First-principles data

Q: What does r2SCAN+rVV10 give for Cu2GeTe3 in Cc?
A: The density of states at the Fermi level is 0.067 per eV per atom.